Computed values

intermetallic Mo2PtCo [#25] by HSE06 → incompressibility 299 GPa
Na2LiSb [F-43m] by PBEsol → incompressibility 26 GPa
YW2B6 (yttrium tungsten boride) [#191] by PBEsol → incompressibility 276 GPa
intermetallic SrYPt2Ga2 [#164] by PBEsol → incompressibility 82 GPa
Y4P3Sb [Cmmm] by PBEsol → incompressibility 84 GPa
intermetallic Hf2Co [#140] by PBEsol → incompressibility 143 GPa
Cs2NbOF5 [#107] by PBEsol → incompressibility 14 GPa
Ag2ZnGeTe4 [I-4] by PBEsol → incompressibility 49 GPa
intermetallic ZrPd5 [#65] by MACE-MPA-0 (machine-learned potential) → incompressibility 158 GPa
Ag2La2ON3 [#6] by SevenNet-l3i5 (machine-learned potential) → incompressibility 81 GPa
Y2AlInBr8 (yttrium aluminum indium bromide) [#2] by rVV10 → incompressibility 16 GPa
ZrRhAl2 [Cmcm] by PET-OMat-S (machine-learned potential) → incompressibility 130 GPa
rock-salt SnAs by r²SCAN → incompressibility 73 GPa
HfZr2MoN4 [Pmmm] by PBEsol → incompressibility 286 GPa
intermetallic Hf2NbPt [#225] by PBEsol → incompressibility 172 GPa
Ti2PdSi2 (titanium palladium silicide) [#71] by HSE06 → incompressibility 170 GPa
CdThF6 (cadmium thorium fluoride) [#225] by PET-MAD-S 1.6 (machine-learned potential) → incompressibility 69 GPa
intermetallic Fe2Co2Ni3Pt [#69] by PBEsol → incompressibility 231 GPa
intermetallic Zr3Cu2AuAl3 [#189] by PET-MAD-S 1.6 (machine-learned potential) → incompressibility 127 GPa
GeHfO4 [#65] by PBEsol → incompressibility 233 GPa [measured: GeHfO4 (I41/a): bulk modulus = 242 GPa]
ordered Zr0.5Hf0.5Ir3 [#123] by PET-MAD-S 1.6 (machine-learned potential) → incompressibility 245 GPa
B2 PdIn by r²SCAN → incompressibility 134 GPa
intermetallic Hf4NiGa [#97] by PBEsol → incompressibility 133 GPa
K3Ta2BiO9 (potassium tantalum bismuth oxide) [#164] by WC → incompressibility 164 GPa
CdMg2S3 (cadmium magnesium sulfide) [#119] by PET-OMAD-S (machine-learned potential) → incompressibility 57 GPa
SrPtO3 (strontium platinum oxide) [#63] by PET-OMat-S+D3(BJ) (machine-learned potential) → incompressibility 154 GPa
ordered ZnS0.2Te0.8 [#44] by PBEsol → incompressibility 54 GPa
CsScO2 (cesium scandium oxide) [#129] by PBEsol → incompressibility 47 GPa
ordered Na0.5Li0.5Br [#123] by PBEsol → incompressibility 25 GPa
CaCu2In [Fm-3m] by PBEsol → incompressibility 72 GPa
intermetallic KGaSn [#194] by BEEF-vdW → incompressibility 21 GPa
Ba3Se2Te [P-3m1] by PET-OMAD-S (machine-learned potential) → incompressibility 35 GPa